compound  space group  case  method  E_strained − E_unstrained [meV atom⁻¹]  direction-averaged in-plane stress σip (positive for tension) [GPa]
ordered InP0.2As0.8  Cm  -3% (001) biaxial strain  PET-OMat-S (machine-learned potential)  14.58  -2.727